Compound, Symmetry, Case, Method, Result
LaAuO2, "P63/mmc, No. 194", -, r²SCAN, formation energy -2.37 eV per atom
ScZr2Ti3CuTe2, "Amm2, No. 38", -, r²SCAN+rVV10, formation energy -0.58 eV per atom
Rb2GaAlSn4, "P21, No. 4", "temperature: 900, bands: hse06, carriers: electrons, doping: 19", strained cells' stresses (r²SCAN), "longitudinal modulus, as AMSET was given it 73 GPa"
TlTaS3, Pnma, (102) surface, r²SCAN+rVV10, surface energy 0.34 J/m²